We ran RPBE on the (113) surface of Zr2IrGa8 [P4/mmm] (remark: on (113), next to Ga and Zr) and found that its barrier to splitting adsorbed N2 in RPBE is 2.45 eV, its barrier to splitting gaseous N2 in RPBE is 2.10 eV, its energy of N2's fragments side by side in RPBE is 0.47 eV and its transition-state energy for splitting N2 in RPBE is 2.104 eV. We ran RPBE on a Ge₄ScTh(102) slab [Amm2, orthorhombic] (remark: on the second side of (102), next to Ge and Th) and found that its barrier to splitting adsorbed N2 in RPBE is 1.38 eV, its barrier to splitting gaseous N2 in RPBE is 1.12 eV and its transition-state energy for splitting N2 in RPBE is 1.119 eV.